Computed values

We ran LAK ΔSCF on r2SCAN geometries on an O atom (neighbours Ga at 1.89 Å (which has 4 O), Ga at 1.94 Å (5 O), Zn at 1.99 Å (3 O), Zn at 2.18 Å (4 O); 2.5 Å from the defect) at an O vacancy (charge 0; the missing O was bonded to 1 Ga and 3 Zn; nearest metals Zn at 1.5 Å, Ga at 1.7 Å, Zn at 1.8 Å, Zn at 2.5 Å and Ga at 3.3 Å) in Ga-Zn-O in the amorphous phase (Ga:Zn at. ratio 1:1) (remark: not checked against measurements; a learned potential made the glass) and found that its core-level O 1s binding-energy shift (relative to its element's mean in the defect-free film) is 0.23 eV. When the reaction Si-H + CH3OH → Si-OCH3 + H2 of one molecule with one Si-H bond in amorphous SiCN:H with a hydrogen content of 39 at.% (simulation cell Si36N22C28H54) (at one 1.49 Å bond picked for a low product, with the attacked Si bonded to 1 H, 1 N and 2 C, and the leaving H to 1 Si) is calculated with r2SCAN+rVV10 (remark: this method missed its lab check on reaction energies; the glass is a bond-switching model), the free energy of reaction (each gas at 1 bar, with the by-product removed to the gas, 25 °C) is -1.28 eV, the free energy of reaction (each gas at 1 bar, with the by-product removed to the gas, 400 °C) is -1.16 eV and the free energy of reaction (each gas at 1 bar, with the by-product removed to the gas, 900 °C) is -1.06 eV.